RPBE gives IrRhO4 [Pmn21, orthorhombic] (under uniaxial strain of +2.25% in the [100] direction, other dimensions fixed) a density of states within about 0.4 eV of the Fermi energy of 0.528 states/eV per atom.
PBEsol gives PtSi5C5Sn [P3m1, trigonal] (+0.8% [1-100] uniaxial strain) a density of states within about 0.4 eV of the Fermi energy of 0.124 states/eV per atom, a total energy per atom referenced to zero strain of 0.678 meV atom⁻¹ and a uniaxial stress (tension positive) of 2.282 GPa.
PBEsol predicts that ordered Si1.5Ge0.5C [P3m1, trigonal] (at 4.5 GPa) has a density of states within about 0.4 eV of the Fermi energy of 0.214 states/eV per atom.
PBE+D3(BJ) gives MoWTa2Se8 [P3m1, trigonal] (-1.5% [11-20] uniaxial strain) a density of states within about 0.4 eV of the Fermi energy of 0.356 states/eV per atom, a total energy per atom referenced to zero strain of 2.465 meV atom⁻¹ and a uniaxial stress (tension positive) of -2.520 GPa.
AM05 predicts that V8Ni3Co [Pm-3m, cubic] has a density of states within about 0.4 eV of the Fermi energy of 1.732 states/eV per atom, a spin polarization near EF of 0.31 % and a maximum local spin moment of 0.032 μB.
r²SCAN predicts that Pt4GeSi3 [Cmc21] has a density of states within about 0.4 eV of the Fermi energy of 0.243 states/eV per atom.
PBE predicts that Au3In4P7 [R3m, rhombohedral] has a density of states within about 0.4 eV of the Fermi energy of 0.448 states/eV per atom.
r²SCAN gives Ti3Ta5C4 [P3m1] (-3% biaxial strain in the (0001) plane) a density of states within about 0.4 eV of the Fermi energy of 0.570 states/eV per atom, a total energy per atom referenced to zero strain of 40.22 meV atom⁻¹ and a mean in-plane stress (negative in compression) of -16.78 GPa.
PBEsol predicts that Co2MoNbSi2 [Pmn21, orthorhombic] has a density of states within about 0.4 eV of the Fermi energy of 0.655 states/eV per atom.
r2SCAN+rVV10 predicts that NbWSe4 [P-3m1] (-2.4% biaxial strain in the (0001) plane) has a density of states within about 0.4 eV of the Fermi energy of 0.387 states/eV per atom.
r2SCAN+rVV10 gives Pt4S2Se3Te3 [P3m1, trigonal] a density of states within about 0.4 eV of the Fermi energy of 0.281 states/eV per atom.
AM05 predicts that ordered Zr0.25Ti0.75Si [Cc, monoclinic] ((001) plane strained biaxially by +1.5%, remaining dimensions unchanged) has a density of states within about 0.4 eV of the Fermi energy of 0.428 states/eV per atom.
PBE gives Ta3Nb3C4 [P3m1] a density of states within about 0.4 eV of the Fermi energy of 0.347 states/eV per atom.
PBEsol predicts that Nb2C [Pnma, orthorhombic] ((001) plane strained biaxially by +0.75%) has a density of states within about 0.4 eV of the Fermi energy of 0.462 states/eV per atom, a total energy per atom referenced to zero strain of 2.080 meV atom⁻¹ and a mean in-plane stress (negative in compression) of 3.561 GPa.
PBEsol predicts that BiCu2LaBa2O7 [Pmm2, orthorhombic] (remark: doubtful) has a density of states within about 0.4 eV of the Fermi energy of 0.198 states/eV per atom.
PBEsol predicts that Pb2CGe [Cm] has a density of states within about 0.4 eV of the Fermi energy of 0.343 states/eV per atom.
PBE gives CaZrRh6Si4 [P6/mmm] (remark: doubtful) a density of states within about 0.4 eV of the Fermi energy of 0.373 states/eV per atom.
PBEsol predicts that WNb2VO8 [Pm] (-3% uniaxial strain along [100]) (remark: doubtful) has a density of states within about 0.4 eV of the Fermi energy of 0.480 states/eV per atom.
RPBE gives spinel LiTi2O4 [Fd-3m] (+1.5% biaxial strain in the (001) plane, other dimensions held) a density of states within about 0.4 eV of the Fermi energy of 0.378 states/eV per atom, a total energy per atom referenced to zero strain of 4.376 meV atom⁻¹ and a mean in-plane stress (negative in compression) of 3.992 GPa.
LDA predicts that MoWNb2Se8 [Imm2, orthorhombic] has a density of states within about 0.4 eV of the Fermi energy of 0.425 states/eV per atom.
PBE predicts that GeSi11C2 [R3m] (-2.4% biaxial strain in the (0001) plane) has a density of states within about 0.4 eV of the Fermi energy of 0.132 states/eV per atom.
r2SCAN+rVV10 predicts that Ni5Pt2IrSi8 [Pm, monoclinic] has a density of states within about 0.4 eV of the Fermi energy of 0.246 states/eV per atom.
PBEsol predicts that Cu6InAuS4 [R-3] (remark: doubtful) has a density of states within about 0.4 eV of the Fermi energy of 0.220 states/eV per atom.
PBE predicts that Ga2InBP4 [P3m1, trigonal] (20% unlike-species pairs, P3m1 ordering) has a density of states within about 0.4 eV of the Fermi energy of 0.058 states/eV per atom.